DFT results

TiO2(101) (anatase, clean surface), surface Ti atom (bonded to 5 O, and to F of the adsorbate; 0.7 Å below the adsorbate-free surface's top heavy atom) beside intact adsorbed XeF2, θ = 0.86 nm⁻² by PBEsol ΔSCF on r²SCAN+rVV10 geometries (remark: its lab check passed, but had no case like this; at best metastable, as a reacted form is lower; less sure for a transition metal in a compound) => ΔEB(Ti 2p3/2) relative to the substrate line 0.07 eV
amorphous HfO2 with 6.7 OH per nm², Ti atom (bonded to 4 O, and to 2 O of the surface) of intact adsorbed Ti(OMe)4, coverage 0.84 per nm² by PBEsol ΔSCF on r²SCAN+rVV10 geometries (remark: not checked against measurements; one small patch, and a learned potential made the glass; a bond of the surface opens; less sure, as electrons probably drifted into a level that the hole pulls down; less sure for a transition metal in a compound) => core-level Ti 2p3/2 binding-energy shift (relative to Ti bonded to 4 O in gaseous Ti(OMe)4) -0.41 eV